DFT results

CsCl-type TiRu(110) slab, 6.5 Å thick layer / r2SCAN meta-GGA (remark: doubtful: it includes the strain energy of another functional's geometry) / E_surf 2.8 J/m^2
CuPt-ordered InGaP2 (R3m), (11-20) surface, 4.0 Å film / r2SCAN meta-GGA / electron affinity (EA) 3.6 eV
TlBiSeTe(11-20) slab (R3m), 4.4 Å thick layer / DFT (PBEsol) / calculated band-gap energy 1.2 eV
Pt2GeSi(100) slab (Pmma), 5.0 Å thick layer / PET-MAD-S 1.6 (machine-learned potential) / E_surf 0.6 J/m^2
Cd2SeTe (R3m), -1.2% biaxial epitaxial strain on (0001), i.e. {111} referred to the cubic parent cell / HSE06+D3(BJ) / calculated widest DOS gap near the Fermi level EF 1.039 eV / calculated gap between the highest occupied and lowest unoccupied levels 1.039 eV
2H-LiNbS2(11-20) slab, 8.3 Å thick layer / DFT (PBE) (remark: doubtful: it includes the strain energy of another functional's geometry) / E_surf 1.5 J/m^2
InGa2AlP4(010) slab (Cm), 9.8 Å thick layer / PET-MAD-S 1.6 (machine-learned potential) / E_surf 0.8 J/m^2
YScInN3, (110) surface slab, thickness ≈ 10 Å / DFT (PBE) / calculated minimum direct band gap 0.718 eV
InGa2Al2As4P (Cm) / DFT (PBE) / excess enthalpy over a mechanical mixture of Cm InGa2Al2As5 and Cm InGa2Al2P5 6.763 meV atom⁻¹ / mh* (harmonic average over directions) 0.136 mₑ
GeBiSbSe4 (R3m), free-standing 2D crystal, 1 ML / r²SCAN+rVV10 (remark: doubtful) / E_vac − E_VBM 4.9 eV
Li2CdPb (Fm-3m), In(Cd) defect, 1 in every 8 substituted / PBE+D3(BJ) (remark: doubtful) / D(E) averaged from about 0.4 eV below to about 0.4 eV above EF 0.258 states/eV per atom
SnPtS4 (C2/m) / PET-MAD-S 1.6+D3(BJ) (machine-learned potential) / formation enthalpy -0.6 eV atom⁻¹